compound  system  method  remark  result
reaction MoCp2* + O* → Mo(Cp)* + cyclo[CH(O)CHCHCHCH]* on Mo(111)  -  harmonic transition-state theory on r²SCAN+rVV10//rev-vdW-DF2  the same calculation in rev-vdW-DF2 missed its lab check on barriers; only an estimate, as no saddle converged  log10 of the forward rate constant in site⁻¹ s⁻¹ at 200 °C and unit coverages -11.2; log10 of the forward rate constant in site⁻¹ s⁻¹ at 300 °C and unit coverages -7.0; log10 of the forward rate constant in site⁻¹ s⁻¹ at 400 °C and unit coverages -4.1; log10 of the backward rate constant in site⁻¹ s⁻¹ at 300 °C and unit coverages 0.9
reaction Sc(Me-amd)Cp2* → Sc(cyclo[CCHCHCHCH])(Me-amd)(Cp)* + H* on Al/Sc-terminated Al3Sc(111)  Me-amd: N,N'-dimethylacetamidinate  harmonic transition-state theory on RPBE//rev-vdW-DF2  a lower path, on which other bonds change too, may exist; the reactant is unbound in this method, so this means little  base-10 logarithm of the forward reaction rate constant in s⁻¹ at 200 °C 0.9; base-10 logarithm of the forward reaction rate constant in s⁻¹ at 300 °C 3.1; base-10 logarithm of the forward reaction rate constant in s⁻¹ at 400 °C 4.7